Calculated properties

* Zn3MgO4 in Pm, +1.5% [001]/[100] shear strain: rigid-ion Morse (force field) elastic strain energy 0.345 meV/atom, shear stress σ_s 0.630 GPa
* BiSbI6, sheet, +2% uniaxial strain along a shortest lattice vector: revPBE elastic strain energy 0.804 meV/atom, uniaxial stress as force per unit width (positive for tension) 0.191 N/m
* Ag2Sn3 in P-3m1, -3% uniaxial strain along [11-20], other dimensions held: DFT (PBE) (remark: doubtful) elastic strain energy 5.403 meV/atom
* ZnMgTe2 in P-4m2, +2% equibiaxial strain in (001): DFT (PBEsol) elastic strain energy 3.499 meV/atom, average in-plane stress (tensile positive) 0.908 GPa